{"compound": "MoCl5 on free-standing graphene", "system": "coverage 0.77 per nm², intact", "method": "r2SCAN+rVV10", "shortest nonbonded Cl···C distance between adsorbate Cl and surface C [Å]": 3.46, "largest adsorption-induced change in Mo-Cl bond length [Å]": 0.058}